When Sr3Rh2Ge7 in Cmmm is calculated with r²SCAN, the bare conduction-electron plasma energy Ep is 3.97 eV, the minimum Drude plasma frequency over polarization directions is 2.13 eV, the lowest-energy plasmon is 13.66 eV, the localized surface plasmon resonance quality factor −ε1/ε2 at 633 nm is 0.45, the solar-weighted absorptance of an optically thick sample is 38 % and the visible transmittance T_vis at a film thickness of 10 nm is 32 %.

We ran r²SCAN on NdCo2Ge2 in I4/mmm and found that its average QTAIM charge of Nd is 1.57 e, its average QTAIM charge of Co is -0.24 e and its average QTAIM charge of Ge is -0.54 e.

When hafnium zirconium gold nitride (HfZr2AuN) in #123 is calculated with r²SCAN, the perceptual lightness L* is 78, the a* is 0.00, the yellowness (b*) is -3 and the CIE 1976 a,b chroma is 3.

When lutetium bismuth oxide (LuBiO4) in #15 is calculated with r2SCAN shifted to the HSE06 gap, the calculated optical absorption onset relative to Eg is 0.12 eV, the threshold energy for direct absorption of 10 per micrometer is 2.89 eV, the linear absorption coefficient (direct transitions, 589 nm) is 0.00 per μm and the η_max of an ideal 0.5 μm thick solar cell (direct transitions only) is 17.7 %.

We ran r²SCAN on La2YFeSn intermetallic in #123 and found that its largest magnetic moment from the spin density integrated over an atomic sphere is 0.15 μB.

When AgAu6Zn2 in C2/m is calculated with r²SCAN, the B0 is 132 GPa.

When HfTi2Al2 intermetallic in #127 is calculated with r²SCAN, the hafnium 5d density of states at the Fermi energy per eV per hafnium atom is 0.59, the titanium 3d density of states at the Fermi energy per eV per titanium atom is 0.81 and the aluminum 3p density of states at the Fermi energy per eV per aluminum atom is 0.13.

When NbFe4Ni15 in P4/mmm is calculated with r²SCAN, the niobium 4d density of states at the Fermi energy per eV per niobium atom is 0.34, the iron 3d density of states at the Fermi energy per eV per iron atom is 0.29 and the nickel 3d density of states at the Fermi energy per eV per nickel atom is 0.58.

We ran r²SCAN on Sc4AsTe3 in #65 and found that its bare conduction-electron plasma energy Ep is 2.95 eV, its minimum Drude plasma frequency over polarization directions is 2.51 eV, its lowest-energy plasmon is 17.07 eV, its solar-weighted absorptance of an optically thick sample is 60 %, its visible transmittance T_vis at a film thickness of 10 nm is 54 % and its width of the photon-energy range with hyperbolic dispersion is 0.00 eV.

When SrAgBi2 intermetallic in #129 is calculated with r2SCAN+rVV10, the R(450 nm) is 29 %, the R(550 nm) is 28 %, the R(633 nm) is 62 % and the R(650 nm) is 64 %.

We ran r²SCAN on Ni5Sb2 in C2/m and found that its ε′(633 nm) is -3.9 and its imaginary part of the dielectric function at 633 nm is 12.

When Na4MnSn3S8 in R-3m is calculated with r²SCAN, the mean atomic volume is 21.0 Å^3/atom.